Within r2SCAN+SOC, a neutral Hf-on-Ti antisite in Mo₂TiHfN₂ [#6] (24-atom simulation cell, with respect to the elemental phases) (remark: doubtful: it includes the strain energy of another functional's geometry) is found to have a formation energy of 0.4 eV. A substitutional Cd impurity at the Ag site in AgRb₅O₂Te [#123] (1 in every 4 substituted) was studied in GGA-PBEsol, where its theoretical largest spacing between adjacent energy levels near the Fermi level equals 0.844 eV and its theoretical gap between the highest occupied and lowest unoccupied levels equals 0.000 eV.